Calculations on La on Zr's site next to a vacancy of O in HfZrO4 in Pc (an ordered alloy, in its lowest form at each charge) with DFT-r2SCAN (remark: not checked against measurements) yield a lowest diagonal component of the elastic dipole tensor in its principal axes, for charge state +1 and a Fermi level at the valence band edge (positive if it swells the crystal) of 6.9 eV, an elastic dipole tensor, middle principal component, q = +1, E_F at VBM, positive if the defect expands the lattice of 11.3 eV and a highest elastic dipole principal value for the defect with charge +1, Fermi level at the top of the valence band (expansion positive) of 12.4 eV.
With DD-r2SCAN, we obtain for a defect pair of a F-on-O substitution and a P-on-Si substitution in ZrSiO4 in I4_1/amd (energetically preferred configuration in each charge state) (remark: not checked against measurements) a minimum principal component of the elastic dipole tensor for q = 0 (positive = expansive) of 0.5 eV, a median of the three elastic dipole tensor eigenvalues for the defect with charge 0 (positive when the crystal tends to expand) of 2.5 eV and a highest principal component of the elastic dipole tensor, P_max (charge state 0, positive for expansion of the host) of 8.6 eV.
With DFT-r2SCAN, we obtain for W at an interstitial site in monoclinic HfO2 in P2_1/c (energetically preferred configuration in each charge state) (remark: the spin is unsure; not checked against measurements) a minimum principal component of the elastic dipole tensor for q = 0 (positive = expansive) of 6.5 eV, a median of the three elastic dipole tensor eigenvalues for the defect with charge 0 (positive when the crystal tends to expand) of 15.6 eV and a highest principal component of the elastic dipole tensor, P_max (charge state 0, positive for expansion of the host) of 24.7 eV.
With DFT-r2SCAN, we obtain for a defect pair of a Ga-on-Si substitution and a N-on-O substitution in quartz (SiO2) in P3_221 (energetically preferred configuration in each charge state) (remark: the supercell may bias an open shell's anisotropy; not checked against measurements) a minimum principal component of the elastic dipole tensor for q = 0 (positive = expansive) of 0.0 eV, a median of the three elastic dipole tensor eigenvalues for the defect with charge 0 (positive when the crystal tends to expand) of 2.5 eV and a highest principal component of the elastic dipole tensor, P_max (charge state 0, positive for expansion of the host) of 6.8 eV.